Q: What does RPBE//rev-vdW-DF2 give for the CH₂NH₂* fragmentation step giving CH₂* + NH₂* on a CoSi₂(110) slab with an Co/Si mixed termination?
A: The forward activation barrier from the adsorbed reactant is 1.05 eV.

Task: estimate the hybrid DFT (HSE06) result for N substituting for O complexed with interstitial Li in monoclinic HfO₂ (charge +1, spin 1/2, on the O site with 3 Hf at a mean 2.08 Å, about C1 symmetry, nucleus: O with 3 Hf at 2.07 to 2.15 Å and 1 Li at 2.27 Å, 2.67 Å from the atom with the most spin) (remark: this charge is never the stable one).
Answer: p contribution to the site's PAW-sphere spin magnetisation 0.032 electrons